formula  symmetry  case  functional  remark  result
amorphous In-Ga-Zn-O (In:Ga:Zn = 1:1:2)  -  O atom (bonded to 1 In, 1 Ga and 1 Zn; 3.10 Å from the defect) at an O vacancy (charge +2; the missing O was bonded to 1 Ga and 2 Zn; nearest metals Zn at 1.9 Å, Zn at 2.1 Å, Ga at 2.6 Å, Ga at 3.1 Å and Zn at 3.2 Å)  LAK on r2SCAN geometries  such values missed their lab check; a learned potential made the glass  oxygen-17 quadrupolar coupling C_Q 4.17 MHz
SiC  F-43m  N on C's site at the antiphase boundary on (110), after sliding sideways from the ideal structure, charge +1  PBEsol on r2SCAN geometries  not checked against measurements; the reference site may not be converged  ΔE_seg (site adjacent to the fault plane, nearest position, negative = segregation favored) 0.708 eV; segregation energy at the lowest-energy site near the fault (negative = bound) -0.053 eV
a-InZnO (In:Zn = 2:1)  -  O atom (bonded to 3 In and 1 Zn; 3.54 Å from the defect) at an O vacancy holding one H (charge -1; as H on metal; the missing O was bonded to 3 In and 1 Zn; nearest metals In at 1.8 Å, In at 2.0 Å, Zn at 2.1 Å, In at 3.2 Å and In at 3.4 Å)  r2SCAN  not checked against measurements; a learned potential made the glass; it may ionize in a larger cell; metals trap two of the electrons, and in HSE06 such forms are almost never as stable as charge +1; includes a lasting rearrangement of the glass; without the cell's charged background, about 0.2 eV higher per unit of positive charge; with the core hole its sign may differ  O 1s XPS binding energy shift (initial-state approximation) referenced to the mean of all O sites in the defect-free film -0.20 eV; initial-state ΔBE(O 1s) vs. the same atom without the defect -0.20 eV
Ge(100)-(2×1) with coadsorbed OH and H (one pair per dimer, all OH along one edge of the dimer row)  -  band of the Ge-O stretch of OH bonded to Ge (one mode per cell) at the reacting site before the step O-H* + MoO2Cl2 → O-MoO2Cl* + HCl, computational cell 1.3 nm² in area  PBEsol  not checked against measurements; rough, from few k-points  per-cell infrared absorption intensity summed over x and y in the surface plane 47 km/mol
Pca21-phase ZrO₂ doped with 3.12% Al and 3.12% Y (cation-site basis) and containing 1.56% compensating O vacancies (O-site basis)  -  0 GPa, one Zr₃₀AlYO₆₃ quasirandom supercell, spatially uniform +P to −P switching, tetragonal pathway  HSE06 on r2SCAN+rVV10 geometries  not checked against measurements  transition-state energy for polarization switching, relative to the initial polar state 22.9 meV per formula unit
an O vacancy with added S near the interface of amorphous SiO2 on amorphous InGaZnO4 (model 2)  -  0.5 Å into the amorphous InGaZnO4 from interface 2  r2SCAN  one site in one model; not checked against measurements  S binding energy at fixed charge state q = 0 (free-atom reference, positive = bound) 4.70 eV
C₂H₅* → CH₃CH* + H* on Ru(0001)  -  -  rev-vdW-DF2  this method missed its lab check  energy barrier for the surface reaction from the adsorbed initial state 0.23 eV
N/Ti-terminated TiN(100) with adsorbed Ti(HBr)(NH)Br  -  -  rev-vdW-DF2  this method missed its lab check  formation energy w.r.t. Ti(s) + HBr(g) + NH₃(g) + H₂(g) -2.95 eV
AlN  P6₃mc, #186  ordered alloy with Sc substituting for 1 of 8 Al atoms, wurtzite, charge-neutral Al₇ScN₈ supercell, space group P3m1, uniaxial tension along [0001], other stress components relaxed  PBEsol  -  σ_true at 1% tensile strain 2.43 GPa; σ_true at 2.5% tensile strain 6.35 GPa; σ_true at 5% tensile strain 13.2 GPa; σ_true at 7.5% tensile strain 20.1 GPa; σ_true at 10% tensile strain 26.5 GPa; σ_true at 12.5% tensile strain 32.0 GPa
a-GaZnO (Ga:Zn = 1:2)  -  Ga atom (neighbours O at 1.79, 1.84 and 1.86 Å; H at 1.65 Å; nearest metal Zn at 2.98 Å; 1.65 Å from the defect) at an O vacancy holding one H (charge +1; as H on metal; the missing O was bonded to 2 Ga and 1 Zn; nearest metals Ga at 1.8 Å, Zn at 1.9 Å, Zn at 2.5 Å, Ga at 3.2 Å and Zn at 3.6 Å)  HSE06 on r2SCAN geometries  such values missed their lab check; a learned potential made the glass; includes a lasting rearrangement of the glass  NQCC C_Q for Ga-71 -9.2 MHz; EFG asymmetry parameter η 0.88
additional H atom in a-Ta₃₆Si₁₄N₅₀  -  mean across simulation boxes, uncorrected for zero-point motion  RPBE on rescaled r2SCAN geometries  not checked against measurements; a cell of the glass isn't fully settled; for H in metallic glasses such barriers are mostly above the measured ones; a learned potential made the glass  permeation activation energy E_P per atom with respect to H₂ gas 1.27 eV; diffusion activation energy 1.55 eV
pseudomorphic Al film on Mo(110)  -  2 ML  r2SCAN+rVV10  -  workfunction 4.30 eV; shortest distance between the first layer and substrate Mo atoms 2.67 Å; mean Bader charge per first-layer atom 0.37 e; abs(m_s) per atom in the topmost layer, Hirshfeld partitioning 0.00 μ_B
amorphous Si₃N₄, surface groups: 4.3 NH₂/nm² + 4.3 NH/nm²  -  bis(ethylbenzene)molybdenum adsorbed, 1.16 nm² of surface per supercell  r2SCAN+rVV10  crowded by its periodic images; one patch of a glass that a learned potential made; the slab has a lower form  nearest-neighbour distance from the molecule's C to surface H 2.42 Å; q_Bader of the adsorbed molecule -0.01 e
hydroxylated α-Al₂O₃(0001) surface with 15.3 bridging OH groups per nm²  -  band of the rock of CH3 bonded to Si (mixed with the antisymmetric Si-C stretch of CH3 bonded to Si; the 3rd highest in wavenumber of 3 such; 2 modes per cell) at the reacting site after the step O-H* + SiMe3(NMe2) → O-SiMe3* + HNMe2, computational cell 1.4 nm² in area  r2SCAN+rVV10  such values missed their lab check in r2SCAN+rVV10; the product may have lower forms  intensity-weighted mean harmonic frequency 660 1/cm; harmonic vibrational frequency upon H-to-D isotopic substitution 511 1/cm
gas-phase reaction Ca(OEt)2 → Ca(OH)(OEt) + C2H4  -  -  ωB97M(2)//PBE0-D3(BJ)  not checked against measurements  one-step enthalpic barrier at 298 K 264.9 kJ mol⁻¹
homogeneous gas-phase silylation step NbI₅ + Si₂H₆ → Nb(SiH₃)I₄ + SiH₃I  -  -  PW6B95-D3(BJ) on a saddle from the learned potential OrbMol-v2  not checked against measurements; DFT didn't confirm this saddle  electronic energy of the singlet transition state relative to the separated reactants 84.3 kJ mol⁻¹
rutile TiO2 with 1 Sn for Ti in 8 formula units  -  (001) film at -2% biaxial strain, space group C2/m  PBEsol  not checked against measurements; functionals give different space groups  calculated VBM–CBM gap 1.93 eV
water-solvated [GaF₃(H₂O)₃] complex  -  octahedral, spin multiplicity 1  ωB97M-V/SMD//B3LYP-D4 with no outer waters  -  E_HOMO -12.041 eV; ε_LUMO (orbital may be diffuse) 0.426 eV; continuum-model energy of solvation -191.1 kJ mol⁻¹; magnitude of the dipole moment 12.41 D
Si  Fd-3m, #227  ordered alloy with Sn substituting for 1 of 16 Si atoms, charge-neutral Si₁₅Sn cell with F-43m symmetry, sheared on the (111) plane in the [11-2] direction, remaining stresses relaxed to zero  r2SCAN  -  shear-induced dilatation at 1.4% shear strain 0.0 %; shear-induced dilatation at 3.5% shear strain 0.0 %; shear-induced dilatation at 7% shear strain -0.1 %; shear-induced dilatation at 10.5% shear strain -0.3 %; shear-induced dilatation at 14% shear strain -0.6 %; shear-induced dilatation at 17.5% shear strain -1.1 %
substitutional F on the O site at the 180° (11-20) domain wall of LiNbO₃ (R3c)  -  on the Y wall with the defect in charge state +1 at (0.625, 0.875, 0.25) of the paraelectric parent's rhombohedral cell, one defect every 82 Å² of wall  r2SCAN+rVV10  not checked against measurements  barrier to domain-wall motion in the defect-free reference, same wall area 0.212 eV
cubic Cu  Fm-3m, #225  complex of two fluorine atoms replacing two copper atoms, supercell size: 108 sites  PBEsol on rescaled r2SCAN geometries  the same calculation in r2SCAN missed its lab check on indium's pairs in Cu and Ag; the two sharing one site, which wasn't tried, may be lower  binding energy of the lowest-energy configuration found (positive = attractive) 0.530 eV
a-InGaZnO₄  -  In atom (bonded to 4 O and 1 H; to 6 O without the defect; 1.91 Å from the defect) at an O vacancy holding one H (charge -1; as H on metal; the missing O was bonded to 1 In, 1 Ga and 1 Zn; nearest metals Ga at 1.4 Å, In at 1.7 Å, Zn at 2.2 Å, Zn at 3.3 Å and In at 3.5 Å)  r2SCAN  such values missed their lab check, which had only other elements; a learned potential made the glass; metals trap two of the electrons, and in HSE06 such forms are almost never as stable as charge +1  C_Q(¹¹⁵In) 120 MHz; EFG asymmetry parameter η 0.53
ligand exchange [Co(H₂O)₆]²⁺ + H₂P₂O₇²⁻ ⇄ [Co(H₂P₂O₇)(H₂O)₄]⁰ + 2 H₂O in aqueous medium  -  ligand, in any protonation state: pyrophosphate  ωB97M-V/SMD//B3LYP-D4 with no outer waters  this method missed its lab check; the method's mean absolute error on like measurements is 8.1 log units  lg K for complex formation at 25 °C 12.8; ΔG° of reaction at 25 °C -73.1 kJ mol⁻¹
(100)-oriented orthorhombic Rh₂Si surface  Pnma, #62  outer planes as cut: Si/Si/Rh/Rh at depths of 0.0/0.3/0.7/1.4 Å, axes: 5.5 × 3.9 × 7.4 Å  RPBE//rev-vdW-DF2  not checked against measurements  vacuum work function 4.58 eV
freestanding (111)-oriented film of cubic ZrO₂ (P-43m, 4 cation layers thick)  -  pristine surface, fixed symmetry  PBEsol on r2SCAN+rVV10 geometries  not checked against measurements; keeps its phase only while its symmetry is held  γ_surf (mean of both faces) 1.13 J/m²; energy measured from that of the bulk P21/c monoclinic structure 498.5 meV per cation; unsigned vacuum potential jump ΔV_vac between opposite faces 0.06 eV
SiF₂I₂(a) → SiF₂I(a) + I(a) on the Si-terminated (10-12) face of NbSi₂  -  -  optB88-vdW//rev-vdW-DF2  the same calculation in rev-vdW-DF2 missed its lab check; the saddle is mainly another motion than the bond's breaking  energy barrier for the surface reaction from the adsorbed initial state 0.16 eV; transition-state energy referenced to the vapor-phase reactant -0.44 eV
La₂Si₂O₇ (amorphous)  -  reaction Si-O + H2O → Si-OH + H-O of one molecule with one Si-O bond, attack on Si with 4 O ligands, at one bond of length 1.59 Å selected for a low TS, leaving O attached to 1 Si and 2 La at 105° and 141° relative to the bond  PBE0-D3(BJ) on r2SCAN+rVV10 geometries  a learned potential made the glass; the attacked bond doesn't fully break  calculated band gap E_g of the simulation cell (Γ point, product) 7.00 eV
a free-standing (010) film of 6 cation layers cut from non-polar orthorhombic (Pbcn) HfO2  -  indexed on a 4.9 × 5.7 × 5.2 Å cell, bare  r2SCAN on r2SCAN+rVV10 geometries  not checked against measurements  γ_surf (mean of both faces) 1.53 J/m²; energy measured from that of the bulk P21/c monoclinic structure 499.0 meV per cation; bulk energy difference ΔE, parent phase minus monoclinic (P21/c) phase 92.7 meV per cation; unsigned vacuum potential jump ΔV_vac between opposite faces 0.00 eV
CF₄ adsorbate on the (101) surface of α-cristobalite SiO₂ with a single silanol coverage of 4.9 per nm²  -  adsorbed as the whole molecule, 0.61 per square nanometre  r2SCAN+rVV10  -  Q_Bader(adsorbate), net -0.02 e; adsorption-induced change in vacuum level, ΔE_vac -0.01 eV
interstitial N in a stack of monoclinic HfO2(010) between TiN(001) electrodes with 3.7 more O per nm²  -  1.7 Å from the electrode's outer plane at interface 1, 9.4×10¹³ per cm²  PBEsol  one site in one model  Bader charge transfer from defect to electrode, in electrons gained by the electrode -1.16; nitrogen Bader charge -1.29 e
dissociative ionization of gaseous SrS by electron impact to give Sr + S⁺ + 2 e⁻  -  -  B2GP-PLYP-D3(BJ)//ωB97X-D3(BJ)  not checked against measurements  0 K thermochemical threshold energy 13.77 eV
a-InGaO (In:Ga = 1:1)  -  O atom (bonded to 2 In and 1 Ga; 2.91 Å from the defect) at an O vacancy (charge +2; the missing O was bonded to 3 In and 1 Ga; nearest metals Ga at 2.0 Å, In at 2.3 Å, In at 2.5 Å, In at 2.7 Å and In at 3.3 Å)  r2SCAN  not checked against measurements; a learned potential made the glass; without the cell's charged background, about 0.2 eV higher per unit of positive charge; with the core hole its sign may differ  O 1s XPS binding energy shift (initial-state approximation) referenced to the mean of all O sites in the defect-free film -0.03 eV; initial-state ΔBE(O 1s) vs. the same atom without the defect 0.13 eV